Calculated properties

According to r2SCAN meta-GGA, ScZrCu₂ (Pm, #6) has a C44 of 66.8 GPa, a C55 of 23.7 GPa, a C66 of 57.3 GPa, a C15 of 17.2 GPa, a C25 of -12.7 GPa and a C35 of 20.3 GPa. According to r2SCAN meta-GGA, Zr₂TaC₂ (C2/c, #15) has a C44 of 122 GPa, a C55 of 174 GPa, a C66 of 104 GPa, a C15 of -29.5 GPa, a C25 of 6.6 GPa and a C35 of -4.6 GPa. At the r2SCAN meta-GGA level, Y₃Al₂Ge₄ (C2/m, #12) shows a C46 of 9.4 GPa. According to r2SCAN meta-GGA, SmMn₄Al₈ (I4/mmm, #139) has a C11 of 234 GPa, a C12 of 28.1 GPa, a C13 of 33.2 GPa, a C33 of 194 GPa, a C44 of 74.4 GPa and a C66 of 67.4 GPa. According to r²SCAN+rVV10, Fe₂SeS (P4mm, #99) has a C11 of 80.7 GPa, a C12 of 36.1 GPa, a C13 of 15.0 GPa, a C33 of 28.9 GPa, a C44 of 13.6 GPa and a C66 of 49.9 GPa. At the r2SCAN meta-GGA level, RbCO₂N₄ (C2/c, #15) shows a C11 of 43.0 GPa, a C12 of 21.0 GPa, a C13 of 15.6 GPa, a C22 of 44.6 GPa, a C23 of 15.0 GPa and a C33 of 25.2 GPa. According to r2SCAN meta-GGA, Ta5NbC6 (C2/m) has a C11 of 625 GPa, a C12 of 172 GPa, a C13 of 209 GPa, a C22 of 629 GPa, a C23 of 206 GPa and a C33 of 590 GPa. At the r²SCAN+U+rVV10 level, Ge2MoF8 (P-1) shows a C45 of -3.0 GPa, a C46 of 5.8 GPa and a C56 of 0.0 GPa. At the r²SCAN+rVV10 level, NaC3H2O3N3·H2O (P-1) shows a C11 of 30.2 GPa, a C12 of 15.5 GPa, a C13 of 23.1 GPa, a C22 of 112 GPa, a C23 of 35.0 GPa and a C33 of 63.7 GPa. At the r2SCAN meta-GGA level, Ti3Zn2Sn (Cmmm) shows a C44 of 93.6 GPa, a C55 of 96.4 GPa and a C66 of 83.2 GPa. At the r2SCAN meta-GGA level, Sr₂BiV₃O₁₁ (P1̄, #2) shows a C45 of -1.4 GPa, a C46 of -3.0 GPa and a C56 of -0.7 GPa. According to r2SCAN meta-GGA, Na2Tl2B10O17 (C2/c) has a C44 of 42.1 GPa, a C55 of 24.6 GPa, a C66 of 10.4 GPa, a C15 of -19.9 GPa, a C25 of 3.7 GPa and a C35 of -28.7 GPa.